With HSE06, we obtain for monoclinic GeSiN2O (001) (space group P2_1) (4.8 Å thick film) an electron affinity χ of 3.49 eV.